First-principles data

With r2SCAN with HSE06 band edges, we obtain for an interstitial silicon atom in InN (indium mononitride) (with the pure elements as reservoirs) (remark: an unsure finite-size correction; a lower state may be missing; not checked against measurements) a defect formation energy with E_F halfway between the VBM and CBM of -1.12 eV and an energetically most favorable charge state, Fermi level halfway between VBM and CBM of 4 e.